First-principles data

When the SnS-type SnTe monolayer (-1% in-plane biaxial strain, relaxed starting from a polar phase) is calculated with r²SCAN+rVV10 (remark: not checked against measurements), the shortest Sn-Te distance (Sn with 5 neighbors) is 2.90 Å and the longest Sn-Te distance (Sn with 5 neighbors) is 3.31 Å.